Calculated properties

[vdW-DF2] HgPb2ICl3 (#8): computed bandgap energy = 1.56 eV
[evGW0@r2SCAN] MgIn2SnAs4 (I-42m), +1% biaxial strain in the (001) plane: computed bandgap energy = 0.82 eV
[HISS] Pb2TeBr2 (#166): computed bandgap energy = 2.40 eV
[r2SCAN+rVV10] Sr2PbO4-type Cd2SnO4, uniaxial strain ε = +1.5% along [001]: computed bandgap energy = 1.07 eV